Calculated properties

LAK on r2SCAN geometries predicts that Pmc2₁ MgZnO2 with an Sb-for-Zn substitution level of 3.12% (6.6×10²⁰ cm⁻³) (ordered alloy, periodic neutral dopants, undoped r2SCAN lattice parameters, site sym. m, w/o SOC) (remark: not checked against measurements; another form is close in energy, and other methods may prefer it) has a dopant scattering potential for electrons (rms matrix element times cell volume, between states 0.56 Å⁻¹ apart and 0.78 eV from the band edge) of 180 eV Å³.
harmonic transition-state theory on r2SCAN+rVV10//rev-vdW-DF2 gives N2O* → NO* + N* on Rh(111) precovered with 3.0 PF3/nm² (surface cell area 1.01 nm²) (remark: the same calculation in rev-vdW-DF2 missed its lab check on clean surfaces' barriers; the saddle is mainly another motion than the bond's breaking; the slab's lower magnetic state isn't used) a log10 of the forward rate constant in s⁻¹ (200 °C) of 10.5, a log10 of the forward rate constant in s⁻¹ (300 °C) of 10.7, a log10 of the forward rate constant in s⁻¹ (400 °C) of 10.9, a log10 of the backward rate constant in s⁻¹ (300 °C, per site at unit coverages) of -6.8 and a log10 of the reaction probability per collision from the gas (300 °C, if the layer doesn't block it) of -0.1.
r2SCAN predicts that GeTe (R3m) (polar rhombohedral structure, in shear on (01-1-1) along [10-11], other stresses relaxed) (remark: not checked against measurements; the functionals may not fail in the same way; the crystal gives way abruptly) has an engineering shear strain at the peak stress of 3.9 %.
HSE06 predicts that an O vacancy with one H 2.1 Å away (charge 0; as H on metal; the missing O was bonded to 2 Ga; the metals nearest to the vacant site are Ga at 1.2 Å, Ga at 2.2 Å, Ga at 3.2 Å, Ga at 3.5 Å and Ga at 3.5 Å) in amorphous Ga2O3 (remark: not checked against measurements; a learned potential made the glass) has an energy relative to the mean of the two neighbouring charge states (positive if this form is never stable) of 1.85 eV.
r2SCAN+rVV10//rev-vdW-DF2 predicts that SiBrI2* → SiI2* + Br* on the Sc/Si-terminated ScSi(010) surface (lattice constants c < a < b) (remark: the same calculation in rev-vdW-DF2 missed its lab check; the saddle is mainly another motion than the bond's breaking; a reactant or product has no intact minimum; further bonds break past the saddle) has an activation barrier from the adsorbed reactant of 0.01 eV.
HSE06 on r2SCAN geometries gives a Zn atom (bonded to 4 O; 1.98 Å from the defect) at an O vacancy (charge +2; the missing O was bonded to 1 In and 3 Zn; nearest metals Zn at 2.0 Å, Zn at 2.5 Å, In at 2.5 Å, Zn at 2.9 Å and Zn at 3.2 Å) in a-InGaZnO4 (low density, 4.75 g/cc) (remark: such values missed their lab check; a learned potential made the glass; the sign means little, as η is near 1) a quadrupole coupling C_Q of ⁶⁷Zn of -11.9 MHz.
r2SCAN-D4/SMD//B3LYP-D4 predicts that NH2O⁻ attack on a SiH(OH)2-GeH3 cluster representing SiGe with Si–Ge bond rupture in aqueous medium (extra explicit waters: 3, etchant: 1 M, mechanism: associative) (remark: this method missed its lab check) has a Gibbs energy of the product complex relative to the separated reactants (25 °C) of -105.4 kJ/mol.
r2SCAN+rVV10 gives the etch step *RuO + *F → RuOF(g) (the Ru is an adatom, and takes F from the terrace) on (10-10) surface of ruthenium carrying 1.1 F per nm² on the terrace (0.92 nm² surface cell) (remark: r2SCAN+rVV10's magnetism here may be an artefact) a Ru-F distance at the transition state (a bond that the reaction forms) of 2.52 Å, a Ru-F distance at the transition state (a bond that the reaction breaks) of 3.93 Å and a lower bound on the transition state's imaginary frequency of 55 cm-1.
PBEsol on HSE06 geometries predicts that the As–Cl complex (As(Si)–Cl(C)) in 4H-CSi (No. 186) (4H polytype, charge -1, spin 1/2, on the hexagonal site of C and the hexagonal site of Si, about C1 symmetry, nucleus: Si with 4 C at 1.88 to 1.89 Å, 2.66 Å from the atom with the most spin) (remark: the isotropic part lacks core polarization) has an isotropic ²⁹Si hyperfine coupling a of -16.6 MHz and an axial ²⁹Si hyperfine coupling b (A∥ = a + 2b) of -1.92 MHz.
LC-ωPBE-D3(BJ)/SMD//B3LYP-D4 gives the aqueous Cd(OH)(H2O)2-SeH + HCl reaction (Cd–Se cleavage, CdSe cluster model) (microsolvated by 3 additional H2O, c(preassociated etchant) = 1 mol/L, entering ligand first adds to the metal center) (remark: this method missed its lab check; includes the metal's uptake of water; the metal may hold too few waters) a Gibbs energy of the reactant complex relative to the separated reactants (25 °C) of -70.3 kJ/mol, a Gibbs energy of the first transition state relative to the separated reactants (Cd-Cl forms and Cd-O breaks, 25 °C) of -59.0 kJ/mol, a Gibbs energy of the intermediate relative to the separated reactants (with the bond whole and a new group other than water on the metal, 25 °C) of -85.3 kJ/mol, a Gibbs energy of the second transition state relative to the separated reactants (Cd-Se breaks, 25 °C) of -36.2 kJ/mol and a Gibbs energy of the product complex relative to the separated reactants (25 °C) of -44.7 kJ/mol.
RPBE gives Co_Ru at the Σ5 (210)[001] STGB of CsCl-type RuAl (solute coverage of one atom per 1.19 nm²) (remark: not checked against measurements) a segregation energy from a substitutional site in bulk RuAl (negative if bound) (most stable site) of 0.04 eV.
r2SCAN+rVV10 predicts that single Br atom on free-standing 1H-WSe2 (monolayer), two Se vacancies, one per face, at the shortest possible distance (remark: bonds of the sheet break open; new bonds form within the sheet; an electronic state is unsure; the atom probably desorbs more easily than it passes) has a zero-point correction to the barrier to pass through the sheet from where it lands of 0.00 eV.
rev-vdW-DF2 gives Ni(CH2CHCH2)Cp adsorbed on Si-terminated NiSi2(111) precovered with 5.2 CH2CHCH2 per nm² (surface cell area 1.15 nm²) (remark: the search may have missed a lower arrangement of the layer) a longest Ni-C bond length within the adsorbate of 2.15 Å and a longest C-C bond length within the adsorbate of 1.45 Å.
r2SCAN on HSE06 geometries predicts that the N–Nb complex (N(O)–Nb(Zr)) in monoclinic O2Zr (No. 14) (charge +1, spin 1/2, on the O site with 3 Zr at a mean 2.09 Å, about C1 symmetry, nucleus: O with 3 Zr at 2.19 to 2.28 Å and 1 Nb at 2.23 Å, 2.85 Å from the atom with the most spin) (remark: this charge is never the stable one; in a test radical the isotropic part was over 25% off the all-electron value) has an isotropic ¹⁷O hyperfine coupling a of -9.68 MHz and an axial ¹⁷O hyperfine coupling b (A∥ = a + 2b) of -4.35 MHz.
r2SCAN+rVV10 with HSE06 band edges predicts that interstitial Co in Mg3CdTe4 (P-43m) (an ordered alloy) (remark: a lower state may be missing; such peaks were too low in GaN) has an emission peak if radiative (electron capture at charge +2) of 1.79 eV.
r2SCAN molecular dynamics predicts that one impact of a neutral 15 eV Ar atom on bare Si0.5Ge0.5(100)-p(2×2) with asymmetric dimers (perpendicular impact aimed 0.1 Å from the highest Si atom, trajectory 0.10 Å from an Si 0.9 Å deep and 1.97 Å from an Ge 3.1 Å deep, slab temperature 0 K, depth increasing into the slab from zero at the host's highest atom, negative above it) (remark: one trajectory, not a mean) has a depth of the projectile (at 1.3 fs) of -3.04 Å, a depth of the projectile (at 8.9 fs) of -2.39 Å, a depth of the projectile (at 16.6 fs) of -1.74 Å, a depth of the projectile (at 24.6 fs) of -1.09 Å, a depth of the projectile (at 34.1 fs) of -0.49 Å and a depth of the projectile (at 36.2 fs) of -0.42 Å.